Simulation summary

| Formula | System | Theory | Remark | Result |
|---|---|---|---|---|
| amorphous SiO2 with 4.1 OH per nm² | band of the antisymmetric C-H stretch of CH3 bonded to N (the higher in wavenumber of 2 such; 4 modes per cell) at the reacting site after the step O-H* + SiMe2(NMe2)2 → O-SiMe(NMe2)2* + CH4, 1.5 nm² cell | r2SCAN+rVV10 | one small patch, and a learned potential made the glass; the product may have lower forms | average length of the bonds undergoing the stretching vibration 1.092 Å; interatomic force constant along the bond axis, from the Cartesian Hessian 30.0 eV/Å² |
| chlorine-terminated Si(001) 2×1 surface | band of the symmetric Si-Cl stretch of Cl bonded to Si (mixed with the Ge-Si stretch of Si bonded to three Cl and Ge; skeletal bend at Si bonded to three Cl and Ge; one mode per cell) at the reacting site after the step SiCl2(g) + Cl* → SiCl3* (at a surface Ge atom next to Si), 2.4 nm² cell | GGA-PBEsol | the product may have lower forms | average length of the bonds undergoing the stretching vibration 2.043 Å |